DFT results

Task: estimate the HSE06 result for K<sub>2</sub>CdThS<sub>4</sub> [P2/m].
Answer: harmonic average of the effective mass of holes over crystal directions 0.786 mₑ

Q: What does r²SCAN give for InGa5B2N8 [R3m]?
A: The harmonic average of the effective mass of holes over crystal directions is 0.680 mₑ.

Task: estimate the HSE06 result for Ag<sub>2</sub>TiSTe<sub>2</sub> [Cmc2<sub>1</sub>] (remark: doubtful: the cells may differ in a second way, such as a distortion that only some of them made, so their differences needn't come from the stated change).
Answer: harmonic average of the effective mass of holes over crystal directions 0.266 mₑ

Q: What does PBEsol give for ordered NaBr<sub>0.75</sub>I<sub>0.25</sub> [I-42m] (remark: doubtful)?
A: The harmonic average of the effective mass of holes over crystal directions is 2.891 mₑ.

Task: estimate the r²SCAN result for CaPdO<sub>3</sub> [R-3] (remark: doubtful).
Answer: harmonic average of the effective mass of holes over crystal directions 3.763 mₑ

Task: estimate the LDA result for HfSi2O6 [Cm].
Answer: harmonic average of the effective mass of holes over crystal directions 1.764 mₑ

Q: What does LDA give for ordered Cs1.5Rb0.5LiP [Pm] (remark: doubtful)?
A: The harmonic average of the effective mass of holes over crystal directions is 1.318 mₑ.

Task: estimate the r²SCAN result for Na<sub>2</sub>Li<sub>2</sub>Zn<sub>2</sub>SeS<sub>3</sub> [Cm] (remark: doubtful).
Answer: harmonic average of the effective mass of holes over crystal directions 0.793 mₑ

Q: What does r²SCAN give for CsKNa<sub>3</sub>H<sub>5</sub> [Cm]?
A: The harmonic average of the effective mass of holes over crystal directions is 1.394 mₑ and the max. Γ phonon freq. (computed cell) is 864.9 cm-1.

Q: What does LDA give for CsAsN2 [Fd-3m] (remark: doubtful: the gap is so narrow that the bands may be inverted)?
A: The harmonic average of the effective mass of holes over crystal directions is 0.993 mₑ.

Task: estimate the PBEsol result for Na<sub>3</sub>BiS<sub>4</sub> [I-43m].
Answer: harmonic average of the effective mass of holes over crystal directions 0.918 mₑ, VRH shear modulus G 8.59 GPa, E<sub>Hill</sub> 23.03 GPa, elastic modulus C<sub>11</sub> 42.40 GPa and elastic modulus C<sub>12</sub> 14.88 GPa

Task: estimate the rVV10 result for Sn3S5Se [Cm] (remark: doubtful).
Answer: harmonic average of the effective mass of holes over crystal directions 0.737 mₑ